[r²SCANh] silver thioarsenate (Pmn21) (remark: without LO-TO splitting): highest Γ-point phonon frequency = 403 cm⁻¹
[r2SCAN] LiHoMgWN4 (Pc) (remark: without LO-TO splitting): highest Γ-point phonon frequency = 892 cm⁻¹
[HSEsol] chromium titanium oxide Cr2Ti2O7 (P-1) (remark: without LO-TO splitting): highest Γ-point phonon frequency = 839 cm⁻¹
[HSE06] Ge2Po3O10 (P-1) (remark: without LO-TO splitting): highest Γ-point phonon frequency = 812 cm⁻¹
[r²SCAN+rVV10] lithium bismuth telluride LiBiTe2 (I41/amd) (remark: without LO-TO splitting): highest Γ-point phonon frequency = 170 cm⁻¹
[HSE06] yttrium titanium ruthenium oxide YTiRuO6 (C2/m) (remark: without LO-TO splitting): highest Γ-point phonon frequency = 730 cm⁻¹
[HSE06] Li3LaTi2Nb2O12 (Pn-3) (remark: without LO-TO splitting): highest Γ-point phonon frequency = 865 cm⁻¹
[r²SCAN+U] manganese vanadium oxide MnV5O12 (P2/c) (remark: without LO-TO splitting): highest Γ-point phonon frequency = 830 cm⁻¹